otherwise clean Si0.5Ge0.5(001)-(2×1) coherently strained to Si (−2.0% strain), reaction H* + H* → H2(g) (recombinative desorption) at neighbouring atoms of two dimers in one row (Si-H and Si-H), surface cell area 2.36 nm² / transition-state theory on rev-vdW-DF2//r²SCAN+rVV10 (remark: r2SCAN+rVV10 missed its lab check on barriers; a higher saddle may lie on the way; one random arrangement of the alloy) / lg(k/s⁻¹) at 400 °C -1.4 / lg(k/s⁻¹) at 600 °C 2.2 / lg(k/s⁻¹) at 800 °C 4.5 / lg(k/s⁻¹) at 1000 °C 6.1
low-cristobalite SiO2(101) with 4.9 single silanol groups per square nanometre, reaction Hf-O-H* + Ti(OMe)4 → Hf-O-Ti(OMe)3* + MeOH (next cycle's ligand exchange; following O-H* + HfCl4 → O-HfCl3* + HCl and then O-HfCl3* + H2O → O-HfCl2(OH)* + HCl and then O-HfCl2(OH)* + H2O → O-HfCl(OH)2* + HCl and then O-HfCl(OH)2* + H2O → O-Hf(OH)3* + HCl; the grafted Hf is bonded to one O and one OH of the surface), surface cell area 1.63 nm² / transition-state theory on ωB97M-V//r²SCAN+rVV10 (remark: r2SCAN+rVV10 missed its lab check on barriers; the products lie above the transition state) / log10 of the surface reaction rate constant in s⁻¹, starting from the adsorbed state, at 100 °C 1.1 / log10 of the surface reaction rate constant in s⁻¹, starting from the adsorbed state, at 200 °C 3.5 / log10 of the surface reaction rate constant in s⁻¹, starting from the adsorbed state, at 300 °C 5.1 / log10 of the surface reaction rate constant in s⁻¹, starting from the adsorbed state, at 400 °C 6.2
clean silicon (001) surface with a 2×1 reconstruction, reaction PH3(g) → PH2* + H* (dissociative adsorption) at facing atoms of two dimer rows (bare Si and bare Si), surface cell area 2.36 nm² / transition-state theory on r²SCAN+rVV10 (remark: this method missed its lab check on barriers; a state with two lone dangling bonds may have a lower, spin-polarized form) / log10 of the surface reaction rate constant in s⁻¹, starting from the adsorbed state, at 400 °C 10.4 / log10 of the surface reaction rate constant in s⁻¹, starting from the adsorbed state, at 600 °C 10.9 / log10 of the surface reaction rate constant in s⁻¹, starting from the adsorbed state, at 800 °C 11.3 / log10 of the surface reaction rate constant in s⁻¹, starting from the adsorbed state, at 1000 °C 11.5